Calculated properties

CCSD(T) with measured sublimation enthalpies predicts that the reaction Ni(tmeda)Cl2(g) + 2 AlH3(N(CH3)3)(g) → Ni(s) + 2 AlCl(g) + 2 N(CH3)3(g) + 2 C2H2(g) + 2 HCN(g) + 8 H2(g) (tmeda: tetramethylethylenediamine) has a ΔH_298K for the reaction of 10.26 eV.